Q: What does hybrid DFT (HSE06) give for BaPbOI₂ [C2/m]?
A: The computed least direct gap is 3.53 eV.

Task: estimate the r²SCAN+rVV10 result for the (0001) facet of heterogenite-3R (cobalt oxyhydroxide) (alternative termination, non-spin-polarized) (remark: may be polar).
Answer: surface energy 2.21 J/m²

Q: What does DFT (r2SCAN) give for C in Si(001) at −2% strain under I at Δμ = −0.23 eV?
A: The surface energy is 0.605 J/m², the distance to a phase boundary is 0.70 eV and the segregation energy is -0.301 eV.

Q: What does r²SCAN+U give for Bi₃CoWO₉ [P2₁]?
A: The magnetic moment is 0.00 μB per atom.

Q: What does DFT (r2SCAN) give for Zn2ThGe4O12 [R-3]?
A: The volume is 10.9 Å³ per atom.

Q: What does DFT (r2SCAN) give for aragonite-type lead carbonate?
A: The density is 6.58 g/cm³, the energy above competing phases is -75 meV/atom and the cohesive energy is 5.28 eV/atom.
In the lab, PbCO3 (Pnma) shows a density of 6.5 g/cm³ (cerussite, specific gravity) and a cohesive energy of 2358.3 kJ/mol, or 4.8884 eV per atom (standard enthalpy of atomisation at 298 K).

Q: What does DFT (r2SCAN) give for NaLiMoO₄ [P4₁22]?
A: The volume is 12.0 Å³ per atom.

Task: estimate the VASP (RPBE) result for the Pt(111) surface.
Answer: d-band centre -1.98 eV, lowest exchange energy with the second layer 0.00 eV, height of OH above the scaling line 0.29 eV and overpotential of oxygen reduction 0.635 V

Task: estimate the DFT-PBE result for the (100) facet of B1 scandium antimonide.
Answer: surface energy 0.53 J/m²

Task: estimate the a fit to the RPA's screening (on r²SCAN's bands) result for LiMgH₃ [R3c].
Answer: inverse range of the screening 1.17 Å⁻¹

Q: What does DFT (r2SCAN) give for RbPaO3 [R-3]?
A: The volume is 20.1 Å³ per atom.

Q: What does our DFT code (PBE-D4) give for BPO₄ with the ATS framework at 400 K and 2 bar (10% SF₆, balance N₂)?
A: The selectivity is 556.